| Compound | System | Theory | Remark | Thermochemical threshold at 0 K [eV] |
|---|---|---|---|---|
| gas-phase dissociative electron attachment e⁻ + ZnCl(OMe) → ZnCl + OCH3⁻ | - | CCSD(T)//ωB97X-D3(BJ) | not checked against measurements | 2.14 |
| the gas-phase dissociative electron attachment e⁻ + GaClBr → GaBr + Cl⁻ | - | ωB97M-V//ωB97X-D3(BJ) | not checked against measurements | -1.55 |
| CdBr⁺ formation from gas-phase CdBr2 (e⁻ + CdBr2 → CdBr⁺ + Br + 2e⁻) | - | r²SCAN-D4//ωB97X-D3(BJ) | not checked against measurements | 11.98 |
| dissociative ionization of gaseous GeOF2 into GeF2 + O⁺ + 2 e⁻ by electron impact | - | CCSD(T)//ωB97X-D3(BJ) | not checked against measurements | 16.53 |
| the gas-phase dissociative electron attachment e⁻ + Al(NH3) → Al⁻ + NH3 | - | r²SCAN-D4//ωB97X-D3(BJ) | not checked against measurements; a structure keeps a stray imaginary mode | -0.02 |
| gas-phase dissociative electron attachment e⁻ + SnCl4(NMe3) → SnCl3(NMe3)⁻ (as loosely held pieces) + Cl | - | B2GP-PLYP-D3(BJ)//ωB97X-D3(BJ) | not checked against measurements | 0.02 |
| ionizing electron–Fe(C4H6)(CO)2 collision in the gas phase that yields the Fe(C4H6)(CO) cation, a neutral CO fragment and 2 free electrons | ligand: butadiene | r²SCAN-D4//ωB97X-D3(BJ) | not checked against measurements; a ground state's spin is unsure | 8.48 |
| the gas-phase dissociative electron attachment e⁻ + SnMe3(CH2Ph) → SnMe3 + CH2Ph⁻ | - | B2GP-PLYP-D3(BJ)//ωB97X-D3(BJ) | not checked against measurements | 1.72 |
| the gas-phase dissociative ionization e⁻ + ZnCpEt → ZnCp⁺ + C2H5 + 2 e⁻ | - | r²SCAN-D4//ωB97X-D3(BJ) | not checked against measurements | 10.33 |
| H⁻ formation via the gas-phase ion-pair process CdH + e → H⁻ + Cd⁺ + e | - | r²SCAN-D4//ωB97X-D3(BJ) | not checked against measurements | 9.09 |
| dissociative electron attachment to gas-phase Ge(NCO)4 producing Ge(NCO)3⁻ and NCO | - | PBE0-D3(BJ)//ωB97X-D3(BJ) | not checked against measurements | 0.17 |
| gas-phase DEA reaction SiH3Cl + e⁻ → SiH2Cl⁻ + H | - | B2GP-PLYP-D3(BJ)//ωB97X-D3(BJ) | not checked against measurements | 2.07 |
| gas-phase ion-pair formation e⁻ + BMe2(O2CH) → BMe2⁺ + O2CH⁻ + e⁻ | - | CCSD(T)//ωB97X-D3(BJ) | not checked against measurements | 8.31 |
| dissociative electron capture by gaseous AsHBr to give AsH + Br⁻ | - | PBE0-D3(BJ)//ωB97X-D3(BJ) | not checked against measurements | -0.57 |
| gas-phase ion-pair formation e⁻ + GaCl(OiPr) → Ga(OiPr)⁺ + Cl⁻ + e⁻ | - | ωB97M-V//ωB97X-D3(BJ) | not checked against measurements | 7.36 |
| electron-induced ion-pair dissociation of gaseous AuCl(N2) into N2⁺ and AuCl⁻ | - | CCSD(T)//ωB97X-D3(BJ) | not checked against measurements | 14.58 |
| gas-phase dissociative electron attachment e⁻ + AlMeBr → AlMe + Br⁻ | - | PBE0-D3(BJ)//ωB97X-D3(BJ) | not checked against measurements | -0.17 |
| gas-phase dissociative electron attachment e⁻ + Sb(SiMe3)3 → Sb(SiMe3)2⁻ + SiMe3 | - | r²SCAN-D4//ωB97X-D3(BJ) | not checked against measurements | 0.86 |
| gas-phase ion-pair formation e⁻ + Sn(allyl)Cl3 → Sn(allyl)Cl2⁺ (rearranged) + Cl⁻ + e⁻ | - | ωB97M-V//ωB97X-D3(BJ) | not checked against measurements | 7.18 |
| gas-phase ion-pair formation e⁻ + GeF(dmamp) → GeF⁻ + dmamp⁺ (rearranged) + e⁻ | dmamp: 1-dimethylamino-2-methyl-2-propoxo | B2GP-PLYP-D3(BJ)//ωB97X-D3(BJ) | not checked against measurements | 8.55 |
| gas-phase dissociative ionization e⁻ + Te(SiMe3)F → TeF⁺ + SiMe3 + 2 e⁻ | - | r²SCAN-D4//ωB97X-D3(BJ) | not checked against measurements | 11.82 |
| ionizing electron–Al(SiCl3)Cl2 collision producing AlCl2 + SiCl3⁺ + 2e in the gas phase | - | ωB97M-V//ωB97X-D3(BJ) | not checked against measurements | 10.81 |
| the gas-phase dissociative ionization e⁻ + ClO3F → ClO3⁺ + F + 2 e⁻ | - | ωB97M-V//ωB97X-D3(BJ) | not checked against measurements | 13.79 |
| dissociative electron capture by gaseous SnF2(NH2) to give SnF(NH2) + F⁻ | - | PBE0-D3(BJ)//ωB97X-D3(BJ) | not checked against measurements | -0.29 |
| gas-phase dissociative electron attachment e⁻ + Mo(CNMe) → Mo⁻ + CNMe | CNMe: methyl isocyanide | B2GP-PLYP-D3(BJ)//ωB97X-D3(BJ) | not checked against measurements; a ground state's spin is unsure; spin-contaminated | 0.06 |
| gas-phase dissociative ionization e⁻ + InMe2(NMe2) → InMe(NMe2) + CH3⁺ + 2 e⁻ | - | B2GP-PLYP-D3(BJ)//ωB97X-D3(BJ) | not checked against measurements | 12.44 |
| the gas-phase dissociative electron attachment e⁻ + SnF2I → SnFI⁻ + F | - | PBE0-D3(BJ)//ωB97X-D3(BJ) | not checked against measurements | 1.35 |
| O⁻ + TiH2⁺ (rearranged) ion-pair channel of gas-phase Ti(O)H2 under electron impact | - | r²SCAN-D4//ωB97X-D3(BJ) | not checked against measurements | 12.61 |
| dissociative electron capture by gaseous SbO(OH) to give Sb(OH) + O⁻ | - | B2GP-PLYP-D3(BJ)//ωB97X-D3(BJ) | not checked against measurements | 3.47 |
| the gas-phase dissociative electron attachment e⁻ + ZnMe(SMe) → Zn(SMe)⁻ + CH3 | - | CCSD(T)//ωB97X-D3(BJ) | not checked against measurements | 1.48 |
| dissociative electron capture by gaseous SiOBr2 to give SiOBr + Br⁻ | - | ωB97M-V//ωB97X-D3(BJ) | not checked against measurements | 0.25 |
| reaction InCl2(OH2)(g) + e⁻ → InCl(OH2)⁻(g, weakly bound fragment complex) + Cl(g) | - | ωB97M-V//ωB97X-D3(BJ) | not checked against measurements | 1.66 |